According to LDA, the (100) surface of BiMnSe3 (space group P21/m) (12.0 Å film) has a net magnetic moment μ of 0.7 μB per atom.

According to r²SCAN, Mn₅Ga₆ (space group Immm) has a calculated band gap E_g of 0.0 eV.

According to HSE06, a neutral vacancy on the As sublattice in BaTiAs₂O₈ (space group P-3) (36-atom cell) has a calculated largest E_g near the Fermi energy of 3.140 eV, a calculated ε(lowest unoccupied) − ε(highest occupied) of 3.140 eV, a net spin magnetic moment per cell of 1 μB and a maximum local spin moment of 0.393 μB.

At the LDA level, Pt₂NiIn₄ (space group R-3m) shows a DOS within ~0.2 eV of E_F of 0.525 states/eV per atom.

According to PBEsol, Nb₅Pd₂ (space group I4/mmm) has a DOS within ~0.4 eV of E_F of 0.906 states/eV per atom.

At the PBEsol level, a (311)-oriented CrRh₃ surface (space group Pm-3m) (6.8 Å film) shows a net magnetic moment μ of 0.4 μB per atom.

According to Stillinger-Weber (force field), Cd4Hg2Se5Te (space group Cm) has a mean atomic volume of 29 Å³/atom.

At the rev-vdW-DF2 level, Nb3V2N5 (space group P-6m2) shows a DOS within ~0.4 eV of E_F of 0.210 states/eV per atom.